Simulation summary

Within r2SCAN meta-GGA, Cu3Ho3Sb4 in I-43d (absolute temperature 300 K) is found to have a frequency at 50% cumulative lattice thermal conductivity of 34 1/cm and a frequency at 90% cumulative lattice thermal conductivity of 108 1/cm.
Gd2MoO12Se3 in P-1 (absolute temperature 300 K) was studied in r2SCAN meta-GGA, where its frequency at 50% cumulative lattice thermal conductivity equals 42 1/cm and its frequency at 90% cumulative lattice thermal conductivity equals 102 1/cm.
CrMg2N3 in Cmc2_1 (absolute temperature 600 K) was studied in r2SCAN meta-GGA, where its frequency at 50% cumulative lattice thermal conductivity equals 100 1/cm and its frequency at 90% cumulative lattice thermal conductivity equals 255 1/cm.
Within r2SCAN meta-GGA, Ca2WN3 in P-1 (at 300 K) is found to have a frequency at 50% cumulative lattice thermal conductivity of 54 1/cm and a frequency at 90% cumulative lattice thermal conductivity of 211 1/cm.
Al2FeSSe3 in P1 (absolute temperature 300 K) was studied in r2SCAN meta-GGA, where its frequency at 50% cumulative lattice thermal conductivity equals 41 1/cm and its frequency at 90% cumulative lattice thermal conductivity equals 87 1/cm.
Within r2SCAN meta-GGA, TiRhBi in F-43m (at 300 K) is found to have a frequency at 50% cumulative lattice thermal conductivity of 56 1/cm and a frequency at 90% cumulative lattice thermal conductivity of 93 1/cm.
Within r2SCAN meta-GGA, Ge2La6MnS14 in P3 (absolute temperature 300 K) is found to have a frequency at 50% cumulative lattice thermal conductivity of 35 1/cm and a frequency at 90% cumulative lattice thermal conductivity of 65 1/cm.
Within r2SCAN+rVV10, α-vanadium pentoxide (absolute temperature 300 K) is found to have a frequency at 50% cumulative lattice thermal conductivity of 93 1/cm and a frequency at 90% cumulative lattice thermal conductivity of 358 1/cm.
Within r2SCAN+rVV10, S7Sb2Ta2 in Imm2 (absolute temperature 300 K) is found to have a frequency at 50% cumulative lattice thermal conductivity of 35 1/cm and a frequency at 90% cumulative lattice thermal conductivity of 100 1/cm.
Within r2SCAN meta-GGA, Ba9Ge4O in I4/m (absolute temperature 300 K) is found to have a frequency at 50% cumulative lattice thermal conductivity of 21 1/cm and a frequency at 90% cumulative lattice thermal conductivity of 87 1/cm.
Within r2SCAN meta-GGA, AgO6SnTe in C2/c (absolute temperature 600 K) is found to have a frequency at 50% cumulative lattice thermal conductivity of 58 1/cm and a frequency at 90% cumulative lattice thermal conductivity of 167 1/cm.
FeGeHfRu in F-43m (absolute temperature 600 K) was studied in r2SCAN meta-GGA, where its frequency at 50% cumulative lattice thermal conductivity equals 92 1/cm and its frequency at 90% cumulative lattice thermal conductivity equals 201 1/cm.
GaPSSi in P3m1 (absolute temperature 300 K) was studied in r2SCAN+rVV10, where its frequency at 50% cumulative lattice thermal conductivity equals 79 1/cm and its frequency at 90% cumulative lattice thermal conductivity equals 168 1/cm.
AgAlS4Si in I-4 (absolute temperature 300 K) was studied in r2SCAN meta-GGA, where its frequency at 50% cumulative lattice thermal conductivity equals 26 1/cm and its frequency at 90% cumulative lattice thermal conductivity equals 124 1/cm.
KPt2Se3 in R-3m (absolute temperature 300 K) was studied in r2SCAN+rVV10, where its frequency at 50% cumulative lattice thermal conductivity equals 27 1/cm and its frequency at 90% cumulative lattice thermal conductivity equals 90 1/cm.
MgSe2Sr in R-3m (absolute temperature 600 K) was studied in r2SCAN+rVV10, where its frequency at 50% cumulative lattice thermal conductivity equals 75 1/cm and its frequency at 90% cumulative lattice thermal conductivity equals 140 1/cm.